DFT results

At the r2SCAN meta-GGA level, MgZr3Fe8 intermetallic in R3m shows an electric field gradient (EFG) Vzz at magnesium nuclei of 0.03 ×10²¹ V/m².
At the r2SCAN meta-GGA level, the strontium magnesium gold silicide SrMgAu2Si2 in P-3m1 shows an electric field gradient (EFG) Vzz at strontium nuclei of -0.55 ×10²¹ V/m², an EFG asymmetry (Sr) of 0.00, a Sr quadrupolar coupling constant CQ (absolute value) of 4.03 MHz, a Sr NQR frequency ν_NQR (highest line) of 0.672 MHz, an electric field gradient (EFG) Vzz at magnesium nuclei of 0.47 ×10²¹ V/m² and an EFG asymmetry (Mg) of 0.00.
According to r2SCAN meta-GGA, the thallium lutetium copper sulfide TlLu2CuS4 in Cmcm has an electric field gradient (EFG) Vzz at thallium nuclei of 6.95 ×10²¹ V/m², an EFG asymmetry (Tl) of 0.37, an electric field gradient (EFG) Vzz at lutetium nuclei of 2.42 ×10²¹ V/m², an EFG asymmetry (Lu) of 0.60, a Lu quadrupolar coupling constant CQ (absolute value) of 204 MHz and a Lu NQR frequency ν_NQR (highest line) of 42.1 MHz.
At the r²SCAN+U level, the manganese niobium vanadium oxide Mn2NbV3O12 in C2/m shows an electric field gradient (EFG) Vzz at niobium nuclei of 6.18 ×10²¹ V/m², an EFG asymmetry (Nb) of 0.14, a Nb quadrupolar coupling constant CQ (absolute value) of 47.8 MHz and a Nb NQR frequency ν_NQR (highest line) of 7.95 MHz.
According to r2SCAN meta-GGA, the strontium platinum boride SrPt6B4 in P-3m1 has an electric field gradient (EFG) Vzz at strontium nuclei of 6.86 ×10²¹ V/m², an EFG asymmetry (Sr) of 0.00, a Sr quadrupolar coupling constant CQ (absolute value) of 50.6 MHz and a Sr NQR frequency ν_NQR (highest line) of 8.43 MHz.
According to r²SCAN+rVV10, Cs2TlLaBr6 in P21/c has an electric field gradient (EFG) Vzz at cesium nuclei of -2.19 ×10²¹ V/m², an EFG asymmetry (Cs) of 0.74, a Cs quadrupolar coupling constant CQ (absolute value) of 0.181 MHz, a Cs NQR frequency ν_NQR (highest line) of 0.037 MHz, an electric field gradient (EFG) Vzz at thallium nuclei of 3.78 ×10²¹ V/m² and an EFG asymmetry (Tl) of 0.32.
At the r2SCAN meta-GGA level, the yttrium manganese zinc carbide Y2Mn4Zn3C3 in C2/c shows an electric field gradient (EFG) Vzz at yttrium nuclei of -1.96 ×10²¹ V/m² and an EFG asymmetry (Y) of 0.96.
At the r2SCAN meta-GGA level, FeCo2 intermetallic in Cmcm shows an electric field gradient (EFG) Vzz at iron nuclei of 1.19 ×10²¹ V/m² and an EFG asymmetry (Fe) of 0.07.
At the r2SCAN meta-GGA level, CaMn4In8 intermetallic in I4/mmm shows an electric field gradient (EFG) Vzz at calcium nuclei of 1.58 ×10²¹ V/m², an EFG asymmetry (Ca) of 0.00, a Ca quadrupolar coupling constant CQ (absolute value) of 1.56 MHz, a Ca NQR frequency ν_NQR (highest line) of 0.335 MHz, an electric field gradient (EFG) Vzz at manganese nuclei of -2.24 ×10²¹ V/m² and an EFG asymmetry (Mn) of 0.00.
At the r²SCAN+U level, the manganese tin molybdenum oxide MnSnMoO6 in P42nm shows an electric field gradient (EFG) Vzz at manganese nuclei of 5.79 ×10²¹ V/m², an EFG asymmetry (Mn) of 0.06, a Mn quadrupolar coupling constant CQ (absolute value) of 46.2 MHz, a Mn NQR frequency ν_NQR (highest line) of 13.8 MHz, an electric field gradient (EFG) Vzz at tin nuclei of -8.92 ×10²¹ V/m² and an EFG asymmetry (Sn) of 0.93.
According to r²SCAN+rVV10, the barium scandium gallium sulfide Ba2ScGaS5 in Cmc21 has an electric field gradient (EFG) Vzz at scandium nuclei of 1.38 ×10²¹ V/m², an EFG asymmetry (Sc) of 0.38, a Sc quadrupolar coupling constant CQ (absolute value) of 7.36 MHz, a Sc NQR frequency ν_NQR (highest line) of 1.55 MHz, an electric field gradient (EFG) Vzz at gallium nuclei of -4.78 ×10²¹ V/m² and an EFG asymmetry (Ga) of 0.55.
According to r2SCAN meta-GGA, Sc2Rh4ZnAl in P4/mmm has an electric field gradient (EFG) Vzz at rhodium nuclei of -0.67 ×10²¹ V/m², an EFG asymmetry (Rh) of 0.59, an electric field gradient (EFG) Vzz at zinc nuclei of 0.22 ×10²¹ V/m², an EFG asymmetry (Zn) of 0.00, a Zn quadrupolar coupling constant CQ (absolute value) of 0.650 MHz and a Zn NQR frequency ν_NQR (highest line) of 0.195 MHz.
According to r²SCAN+rVV10, Rb3Sc2Cl9 in R-3c has an electric field gradient (EFG) Vzz at rubidium nuclei of -0.66 ×10²¹ V/m², an EFG asymmetry (Rb) of 0.89, a Rb quadrupolar coupling constant CQ (absolute value) of 2.13 MHz, a Rb NQR frequency ν_NQR (highest line) of 1.19 MHz, an electric field gradient (EFG) Vzz at scandium nuclei of 1.13 ×10²¹ V/m² and an EFG asymmetry (Sc) of 0.00.
At the r²SCAN+U level, Mg2CuTeO6 in P1 shows an electric field gradient (EFG) Vzz at copper nuclei of -21.8 ×10²¹ V/m², an EFG asymmetry (Cu) of 0.11, a Cu quadrupolar coupling constant CQ (absolute value) of 116 MHz, a Cu NQR frequency ν_NQR (highest line) of 58.1 MHz, an electric field gradient (EFG) Vzz at tellurium nuclei of -7.92 ×10²¹ V/m² and an EFG asymmetry (Te) of 0.15.
At the r2SCAN meta-GGA level, VRh4Pt2 intermetallic in C2/m shows an electric field gradient (EFG) Vzz at vanadium nuclei of -0.84 ×10²¹ V/m², an EFG asymmetry (V) of 0.91, a V quadrupolar coupling constant CQ (absolute value) of 1.06 MHz and a V NQR frequency ν_NQR (highest line) of 0.207 MHz.
According to r2SCAN meta-GGA, the lithium cobalt nitride LiCoN in Pnma has an electric field gradient (EFG) Vzz at lithium nuclei of 0.108 ×10²¹ V/m², an EFG asymmetry (Li) of 0.86, a Li quadrupolar coupling constant CQ (absolute value) of 0.105 MHz, a Li NQR frequency ν_NQR (highest line) of 0.059 MHz, an electric field gradient (EFG) Vzz at cobalt nuclei of -6.77 ×10²¹ V/m² and an EFG asymmetry (Co) of 0.87.
At the r²SCAN+U level, cubic NiLaO3 shows an electric field gradient (EFG) Vzz at lanthanum nuclei of 0.00 ×10²¹ V/m², an electric field gradient (EFG) Vzz at nickel nuclei of 0.00 ×10²¹ V/m², an electric field gradient (EFG) Vzz at oxygen nuclei of 11.5 ×10²¹ V/m², an EFG asymmetry (O) of 0.00, an O quadrupolar coupling constant CQ (absolute value) of 7.11 MHz and an O NQR frequency ν_NQR (highest line) of 2.13 MHz.
According to r2SCAN meta-GGA, YZrGa6 intermetallic in P4/mmm has an electric field gradient (EFG) Vzz at yttrium nuclei of 2.54 ×10²¹ V/m², an EFG asymmetry (Y) of 0.00, an electric field gradient (EFG) Vzz at zirconium nuclei of -2.73 ×10²¹ V/m², an EFG asymmetry (Zr) of 0.00, a Zr quadrupolar coupling constant CQ (absolute value) of 11.6 MHz and a Zr NQR frequency ν_NQR (highest line) of 3.48 MHz.
According to r2SCAN meta-GGA, Au2Zn intermetallic in Immm has an electric field gradient (EFG) Vzz at zinc nuclei of 1.45 ×10²¹ V/m², an EFG asymmetry (Zn) of 0.50, a Zn quadrupolar coupling constant CQ (absolute value) of 4.28 MHz and a Zn NQR frequency ν_NQR (highest line) of 1.23 MHz.
At the r2SCAN meta-GGA level, Li2Cu2ZrS4 in C2/m shows an electric field gradient (EFG) Vzz at lithium nuclei of 0.122 ×10²¹ V/m², an EFG asymmetry (Li) of 0.12, a Li quadrupolar coupling constant CQ (absolute value) of 0.118 MHz, a Li NQR frequency ν_NQR (highest line) of 0.059 MHz, an electric field gradient (EFG) Vzz at copper nuclei of 0.92 ×10²¹ V/m² and an EFG asymmetry (Cu) of 0.64.
At the r2SCAN meta-GGA level, the calcium zirconium sulfide CaZr4S8 in C2/m shows an electric field gradient (EFG) Vzz at calcium nuclei of -2.40 ×10²¹ V/m², an EFG asymmetry (Ca) of 0.15, a Ca quadrupolar coupling constant CQ (absolute value) of 2.37 MHz and a Ca NQR frequency ν_NQR (highest line) of 0.507 MHz.
According to r2SCAN meta-GGA, Ba9Ge3N2 in P-3m1 has an electric field gradient (EFG) Vzz at nitrogen nuclei of -0.03 ×10²¹ V/m².
According to r2SCAN meta-GGA, Tb2Pd2In intermetallic in P4/mbm has an electric field gradient (EFG) Vzz at palladium nuclei of 12.1 ×10²¹ V/m², an EFG asymmetry (Pd) of 0.34, a Pd quadrupolar coupling constant CQ (absolute value) of 193 MHz, a Pd NQR frequency ν_NQR (highest line) of 56.7 MHz, an electric field gradient (EFG) Vzz at indium nuclei of 8.55 ×10²¹ V/m² and an EFG asymmetry (In) of 0.00.
At the r2SCAN meta-GGA level, Sc2ZrPt2 intermetallic in P4/mbm shows an electric field gradient (EFG) Vzz at scandium nuclei of -3.10 ×10²¹ V/m², an EFG asymmetry (Sc) of 0.89, a Sc quadrupolar coupling constant CQ (absolute value) of 16.5 MHz, a Sc NQR frequency ν_NQR (highest line) of 3.23 MHz, an electric field gradient (EFG) Vzz at zirconium nuclei of 8.01 ×10²¹ V/m² and an EFG asymmetry (Zr) of 0.00.
At the r²SCAN+U+rVV10 level, K3AgMn2Br8 in P-3m1 shows an electric field gradient (EFG) Vzz at silver nuclei of -1.42 ×10²¹ V/m², an EFG asymmetry (Ag) of 0.00, an electric field gradient (EFG) Vzz at manganese nuclei of -3.54 ×10²¹ V/m², an EFG asymmetry (Mn) of 0.00, a Mn quadrupolar coupling constant CQ (absolute value) of 28.2 MHz and a Mn NQR frequency ν_NQR (highest line) of 8.47 MHz.
At the r²SCAN+rVV10 level, the francium gallium chloride FrGa3Cl8 in C2/m shows an electric field gradient (EFG) Vzz at francium nuclei of 17.8 ×10²¹ V/m² and an EFG asymmetry (Fr) of 0.98.
At the r2SCAN meta-GGA level, the chromium vanadium sulfide Cr2VS4 in C2/m shows an electric field gradient (EFG) Vzz at chromium nuclei of 1.01 ×10²¹ V/m², an EFG asymmetry (Cr) of 0.74, a Cr quadrupolar coupling constant CQ (absolute value) of 3.68 MHz, a Cr NQR frequency ν_NQR (highest line) of 2.00 MHz, an electric field gradient (EFG) Vzz at vanadium nuclei of 1.29 ×10²¹ V/m² and an EFG asymmetry (V) of 0.98.
At the r2SCAN meta-GGA level, MoFe3 intermetallic in P4/mmm shows an electric field gradient (EFG) Vzz at molybdenum nuclei of 2.66 ×10²¹ V/m², an EFG asymmetry (Mo) of 0.00, a Mo quadrupolar coupling constant CQ (absolute value) of 1.42 MHz and a Mo NQR frequency ν_NQR (highest line) of 0.425 MHz.
According to r²SCAN+rVV10, Hg3Te2Cl2 in I213 has an electric field gradient (EFG) Vzz at tellurium nuclei of -11.1 ×10²¹ V/m², an EFG asymmetry (Te) of 0.00, an electric field gradient (EFG) Vzz at chlorine nuclei of -2.53 ×10²¹ V/m², an EFG asymmetry (Cl) of 0.00, a Cl quadrupolar coupling constant CQ (absolute value) of 4.99 MHz and a Cl NQR frequency ν_NQR (highest line) of 2.49 MHz.
According to r2SCAN meta-GGA, Y2Ga8Al in P4/mmm has an electric field gradient (EFG) Vzz at yttrium nuclei of -1.35 ×10²¹ V/m², an EFG asymmetry (Y) of 0.00, an electric field gradient (EFG) Vzz at aluminum nuclei of -0.05 ×10²¹ V/m², an EFG asymmetry (Al) of 0.00, an Al quadrupolar coupling constant CQ (absolute value) of 0.168 MHz and an Al NQR frequency ν_NQR (highest line) of 0.050 MHz.
At the r²SCAN+rVV10 level, the lead protactinium bromide Pb2PaBr8 in C2/m shows an electric field gradient (EFG) Vzz at lead nuclei of -39.9 ×10²¹ V/m² and an EFG asymmetry (Pb) of 0.73.
According to r²SCAN+rVV10, YAsOSe2 in P4/nmm has an electric field gradient (EFG) Vzz at yttrium nuclei of 6.63 ×10²¹ V/m², an EFG asymmetry (Y) of 0.00, an electric field gradient (EFG) Vzz at arsenic nuclei of -7.21 ×10²¹ V/m², an EFG asymmetry (As) of 0.00, an As quadrupolar coupling constant CQ (absolute value) of 54.2 MHz and an As NQR frequency ν_NQR (highest line) of 27.1 MHz.